Simulation summary

When ZnMe2 adsorbed on α-quartz SiO2(0001) with 9.7 geminal silanols per nm² (associative (non-dissociative) adsorption at 0.70 nm⁻²) is calculated with r²SCAN+rVV10, the closest nonbonded contact between adsorbate Zn and surface O is 2.75 angstrom and the largest adsorption-induced change in Zn-C bond length is 0.014 angstrom.